Simulation summary

- CoLa4O8Pd [C2/m, #12]: PBE (remark: doubtful) largest local magnetic moment (spin contribution) 1.920 Bohr magnetons
- CdIn2O6Si [P4/mmm, #123], at 8 gigapascals: PBE ΔV/V -5.255 %